First-principles data

[r²SCAN] monoclinic Sn2HfGeO8 [Cm], neutral vacancy on the oxygen sublattice (site 7 of 8), 36-atom cell, chemical potentials of the pure elements: formation energy E_f = 4.38 eV
[PET-OMat-S (machine-learned potential)] monoclinic CuTi4Si4 [C2/m], neutral vacancy on the silicon sublattice (9-fold site), 27-atom cell, chemical potentials of the pure elements: formation energy E_f = 2.61 eV
[r2SCAN+SOC] Ir2CuZn5 [I4/mmm], neutral Ir-on-Cu antisite, 32-atom cell, from the pure elements (remark: doubtful): formation energy E_f = 0.06 eV
[r2SCAN+SOC] monoclinic HgCd2Te3 [Cm], neutral vacancy on the tellurium sublattice (site 1 of 6), 36-atom cell, chemical potentials of the pure elements (remark: doubtful: it includes the strain energy of another functional's geometry): formation energy E_f = 2.74 eV
[HSE] cubic AlCoIrMn [F-43m], neutral vacancy on the aluminum sublattice, 32-atom cell, chemical potentials of the pure elements (remark: doubtful: it includes the strain energy of another functional's geometry): formation energy E_f = 4.74 eV
[SOGGA] triclinic Pt3Mg5 [P-1], neutral vacancy on the magnesium sublattice (site 2 of 3), Pt-rich case, periodic cell with 32 atoms (remark: doubtful: it includes the strain energy of another functional's geometry): formation energy E_f = 1.39 eV
[MACE-MPA-0 (machine-learned potential)] tetragonal Co5Fe2Ti [I4/mmm], neutral vacancy on the cobalt sublattice (14-fold site), 32-atom cell, chemical potentials of the pure elements: formation energy E_f = 1.70 eV
[SevenNet-0 (machine-learned potential)] copper(III) fluoride (CuF3), neutral vacancy on the copper sublattice in a sheet, F-rich case, periodic cell with 32 atoms: formation energy E_f = 1.21 eV